Simulation summary

As measured, CsO3Cl (R3m) has a formation enthalpy of -412 kJ/mol (298.15 K).
Task: estimate the PBEsol+D3 result for CsO3Cl (space group P21/m).
Answer: E_form -1.05 eV per atom

Task: estimate the GGA-PBE result for AlY3N4 (space group R-3m).
Answer: volume per atom 13.2 Å³ per atom